{"formula": "oxygen-deficient tetragonal Hf0.5Zr0.5O2 (P42/nmc), 1.56% of O sites vacant with no charge compensation", "case": "polar-phase (111) in-plane lattice, ε∥ = 0%, this phase in its lowest-energy epitaxial orientation, single quasirandom Hf16Zr16O63 supercell", "xc": "GGA-PBEsol", "remark": "the same calculation in r2SCAN+rVV10 missed its lab check", "energy relative to the polar Pca21 film [meV per formula unit]": 49.7}
{"formula": "α-cristobalite SiO2(101) with 4.9 single silanols per nm²", "case": "Co atom (in CHCoO2; bonded to 2 O and C, and to 2 O of the surface) of the adsorbed product of the step O-Co(C5H5)* + HCOOH → O-Co(O2CH)* + CpH (earlier: CoCp2 binds at O-H and loses Cp as CpH), coverage 0.61 per nm²", "xc": "r2SCAN on r2SCAN+rVV10 geometries", "remark": "the product may have lower forms", "Bader charge of Co (ground state) [e]": 1.31, "local spin moment of Co (ground state) [μB]": 2.66}
{"formula": "NH3 adsorbate on ruthenium (10-15) with ethylbenzene preadsorbed at an areal density of 1.8 nm⁻²", "case": "1.69 nm² cell, PhEt: ethylbenzene", "xc": "RPBE//rev-vdW-DF2", "remark": "the same calculation in rev-vdW-DF2 missed its lab check on clean surfaces; the clean surface's cell may differ in width", "change in adsorption energy from the clean surface (positive if weaker) [eV]": 0.36}
{"formula": "a single Rh adatom on Mo(211)", "xc": "transition-state theory on r2SCAN+rVV10", "remark": "this method missed its lab check on barriers; the program warned about an electronic state; the slab's magnetism may be an artefact", "rate per path of hopping in the easiest direction (25 °C) [s⁻¹]": 23000, "rate per path of hopping in the easiest direction (100 °C) [s⁻¹]": 920000, "rate per path of hopping in the easiest direction (250 °C) [s⁻¹]": 6e+07, "rate per path of hopping in the easiest direction (400 °C) [s⁻¹]": 6.1e+08}
{"formula": "breaking of the Nb-O bond in a cluster model of Nb2O5, NbO(OH)2-ONbO(OH)2, on reaction with F⁻ in the aqueous phase", "case": "with 3 extra explicit water molecules and 1 M etchant, route where the new group first attaches to the metal", "xc": "LC-ωPBE-D3(BJ)/SMD//B3LYP-D4", "remark": "this method missed its lab check; rough, as its top isn't a saddle; the metal has fewer neighbors than in many solids, so may react far more easily than its film; the metal may hold too few waters; ωB97M-V's barriers on metals are below measured ones; forms with a further bridge, which can be much lower, were left out", "Gibbs energy barrier at 25 °C (largest rise from the reactants or any minimum reached first) [kJ/mol]": 40.0, "log10 of the Eyring rate per bond in s⁻¹ (25 °C, 1 mol/L of etchant)": 5.8}
{"formula": "a-Ga-Zn-O (cation ratio Ga:Zn = 1:2)", "case": "O atom (bonded to 1 Ga and 2 Zn; 3.53 Å from the defect) at an O vacancy (charge +2; the missing O was bonded to 4 Zn; nearest metals Zn at 2.2 Å, Zn at 2.6 Å, Zn at 2.8 Å, Ga at 3.1 Å and Zn at 3.3 Å)", "xc": "r²SCAN", "remark": "not checked against measurements; a learned potential made the glass; includes a lasting rearrangement of the glass; without the cell's charged background, about 0.2 eV higher per unit of positive charge; with the core hole its sign may differ", "initial-state O 1s binding-energy shift (relative to its element's mean in the defect-free film) [eV]": -0.69, "initial-state O 1s binding-energy shift (relative to the same atom without the defect) [eV]": 0.08}
{"formula": "the aqueous cleavage of the Cd-Se bond of Cd(OH)(H2O)2-SeH (a cluster model of CdSe) by H3PO4", "case": "3 further explicit waters, etchant at 1 mol/L, an alternative to the lowest path found, a path on which the metal first binds the new group", "xc": "r2SCAN-D4/SMD//B3LYP-D4", "remark": "this method missed its lab check; the metal has fewer neighbors than in many solids, so may react far more easily than its film; the metal may hold too few waters; ωB97M-V's barriers on metals are below measured ones", "Gibbs energy barrier at 25 °C (largest rise from the reactants or any minimum reached first) [kJ/mol]": 51.2}
{"formula": "W monomer on V(110)", "xc": "GGA-PBEsol", "remark": "the same calculation in r2SCAN+rVV10 missed its lab check on barriers", "hopping diffusion barrier in the easiest direction [eV]": 0.335}
{"formula": "La2O3(0001) (hexagonal, hydroxylated, 10.0 OH/nm²)", "case": "Cl atom (in AlClHO; bonded to Al; accepting an H bond from O) of the adsorbed product of the step O-AlCl2* + H2O → O-AlCl(OH)* + HCl (earlier: AlCl3 monomer binds at O-H and loses Cl as HCl), at a coverage of 0.83/nm²", "xc": "HSE06 ΔSCF on r2SCAN+rVV10 geometries", "remark": "its lab check passed, but had no case like this; one of several forms of this termination; the surface is metastable, as it has a lower form; the product may have lower forms; a little less sure, as it converged slowly", "core-level Cl 2p3/2 binding energy (from the vacuum level of the adsorbate-free surface, calibrated to one measured line) [eV]": 202.99}
{"formula": "an N vacancy near the interface of SiO2 on GaN(1-100)", "case": "0.5 Å into the GaN from interface 1, total charge +1, reaction: the N vacancy + H2 → 2 H on its cations", "xc": "HSE06 + transition-state theory with a kT/h prefactor", "remark": "one path at one site in one model; may include a change elsewhere in the stack; only one step of a longer route, starting from an intermediate; not checked against measurements", "log10 of the zero-point-corrected forward rate per second (at 125 °C)": 9.4, "log10 of the zero-point-corrected forward rate per second (at 400 °C)": 11.1, "log10 of the zero-point-corrected reverse rate per second (at 125 °C)": -6.2, "log10 of the zero-point-corrected reverse rate per second (at 400 °C)": 1.8}
{"formula": "Au(111) with 0.9×10¹⁴ cm⁻² F adsorbed on the terrace", "case": "etch step *AuF + *F → AuF2(g) (the Au is an adatom, and takes F from the terrace), surface unit cell of 1.16 nm²", "xc": "r2SCAN+rVV10", "Bader charge of the reacting F atom at the transition state [e]": -0.65}
{"formula": "amorphous HfO2 capacitor with W(110) electrodes and 6.2 excess O atoms per nm²", "case": "O atom (bonded to 2 Hf at 2.10 to 2.25 Å and 2 W at 2.14 to 2.28 Å; 2.9 Å from the defect's centre; 1.7 Å into the amorphous HfO2 from the electrode's outer plane) at interstitial H (1.2 Å outside the electrode's outer plane) in a stack", "xc": "r2SCAN ΔSCF", "remark": "atoms' shifts narrowly missed their lab check; one small model of the interface; the stack has a lower, rebuilt form", "core-level O 1s binding-energy shift (relative to the same atom without the defect) [eV]": -0.21}
{"formula": "aqueous-phase hydrolysis of the Si-Ge linkage by water in the Si(GeH3)(OH)2-GeH3 cluster representing SiGe", "case": "6 additional explicit water molecules, pure water, associative mechanism", "xc": "LC-ωPBE-D3(BJ)/SMD//B3LYP-D4", "remark": "this method missed its lab check", "Gibbs energy of the reactant complex relative to the separated reactants (25 °C) [kJ/mol]": 11.6, "Gibbs energy of the first transition state relative to the separated reactants (Si-O forms, 25 °C) [kJ/mol]": 63.4, "Gibbs energy of the first intermediate relative to the separated reactants (adduct, 25 °C) [kJ/mol]": 56.5, "Gibbs energy of the second transition state relative to the separated reactants (Si-Ge breaks and H transfer, 25 °C) [kJ/mol]": 84.2, "Gibbs energy of the second intermediate relative to the separated reactants (with the bond broken and a new group on the center, 25 °C) [kJ/mol]": 60.2, "Gibbs energy of the product complex relative to the separated reactants (25 °C) [kJ/mol]": -79.2}
{"formula": "Mn-doped InGaZnO4 (R3m, 11.1% of Ga sites substituted, 1.4×10²¹ cm⁻³)", "case": "layered Ga/Zn ordering, periodically repeated neutral impurities, r2SCAN lattice of the pure host crystal, spin-orbit coupling not included", "xc": "r²SCAN", "remark": "not checked against measurements; the valence band edge is ill-defined", "mean energy of the minority-spin Mn d level in the conduction band (above the valence band edge) [eV]": 4.02, "bottom of the minority-spin Mn d level in the conduction band (above the valence band edge) [eV]": 3.74, "top of the minority-spin Mn d level in the conduction band (above the valence band edge) [eV]": 4.69, "filling of the minority-spin Mn d level in the conduction band [%]": 0.0, "share on Mn of the minority-spin Mn d level in the conduction band [%]": 74}
{"formula": "the reaction Ni(CH2CHCH2)(Cp)* → Ni(CH2CHCH)(Cp)* + H* on Si-terminated NiSi2(111) precovered with 5.2 CH3 per nm²", "case": "1.15 nm² cell", "xc": "r2SCAN+rVV10//rev-vdW-DF2", "remark": "the same calculation in rev-vdW-DF2 missed its lab check on clean surfaces' barriers", "activation barrier from the adsorbed reactant [eV]": 1.31, "energy of the transition state relative to the gas-phase reactant [eV]": 0.40}
{"formula": "hexagonal 2H-WSe2 (P63/mmc) with Se sites 2.08% occupied by Cl (6.7×10²⁰ dopants/cm³)", "case": "ordered uncharged dopants in a bulk layered crystal, r2SCAN+rVV10-optimized lattice of the undoped material, spin-orbit effects ignored", "xc": "LAK on r2SCAN+rVV10 geometries", "remark": "not checked against measurements", "number of free electrons per dopant": 1}
{"formula": "C_1 on Ag(100)", "xc": "transition-state theory on RPBE", "remark": "the same calculation in r2SCAN+rVV10 missed its lab check on barriers; the saddle lies beneath the surface; the prefactor is assumed, and may be tenfold off", "rate per path of hopping in the easiest direction (25 °C) [s⁻¹]": 24, "rate per path of hopping in the easiest direction (100 °C) [s⁻¹]": 5900, "rate per path of hopping in the easiest direction (250 °C) [s⁻¹]": 3.4e+06, "rate per path of hopping in the easiest direction (400 °C) [s⁻¹]": 1.2e+08}
{"formula": "a-In-Zn-O (cation ratio In:Zn = 1:5)", "case": "Zn atom (bonded to 4 O at 1.92 to 1.99 Å), defect-free, melt-quenched sample 3", "xc": "r2SCAN with semicore states", "remark": "such values missed their lab check; a learned potential made the glass", "quadrupole coupling C_Q of ⁶⁷Zn [MHz]": -9.2}
{"formula": "initially bare Si0.5Ge0.5(100)-p(2×2) with buckled dimers after adsorption of 4.9 H per nm²", "case": "removal of one surface atom as GeH(g), surface unit cell of 1.23 nm²", "xc": "HSE06//r2SCAN+rVV10", "remark": "not checked against measurements; an upper bound; one random arrangement of the alloy", "removal energy (at the easiest site found, with any ligands taken from the surface) [eV]": 5.86}
{"formula": "reaction Mo((CH3)3CN)(N(CH3)2)* → Mo((CH3)3CN)* + N(CH3)2* on Mo/Si-terminated tetragonal MoSi2(110)", "xc": "optB88-vdW//rev-vdW-DF2", "remark": "the same calculation in rev-vdW-DF2 missed its lab check", "activation barrier from the adsorbed reactant [eV]": 1.53}
{"formula": "the reaction SiI2N(CH3)2* → SiIN(CH3)2* + I* on Si/Ti-terminated C54-TiSi2(131) (axes a < b < c)", "xc": "r2SCAN+rVV10//rev-vdW-DF2", "remark": "the same calculation in rev-vdW-DF2 missed its lab check; an adsorbate has partly split; no saddle was found on the path", "energy of the proposed path's top above the adsorbed reactant [eV]": 0.00}
{"formula": "a regular C-C bond with added NH near the interface of SiO2 on the polar faces of 4H-SiC (model 4)", "case": "1.1 Å into the 4H-SiC from interface 1, the Si face, (0001), of 4H-SiC against SiO2", "xc": "HSE", "remark": "one site in one model; the defect moves or rebonds away from this site; a lower structure may be missing; not checked against measurements", "binding energy (positive if bound) relative to a free NH radical (charge +2 before and after) [eV]": 3.69}
{"formula": "KTaO3", "sg": "No. 221", "case": "cubic perovskite-type, shear loading on the (001)[110] system, other σij = 0", "xc": "GGA-PBEsol", "remark": "past the first instability in r2SCAN", "true shear stress (at 49% shear strain) [GPa]": 36.1}
{"formula": "a-In-Zn-O (cation ratio In:Zn = 2:1)", "case": "O atom (bonded to 2 In and 2 Zn; 2.90 Å from the defect) at an O vacancy (charge 0; the missing O was bonded to 4 In; nearest metals In at 1.4 Å, In at 2.0 Å, In at 2.4 Å, In at 2.8 Å and Zn at 3.7 Å)", "xc": "r²SCAN", "remark": "not checked against measurements; a learned potential made the glass; with the core hole its sign may differ", "initial-state O 1s binding-energy shift (relative to its element's mean in the defect-free film) [eV]": 0.10, "initial-state O 1s binding-energy shift (relative to the same atom without the defect) [eV]": 0.31}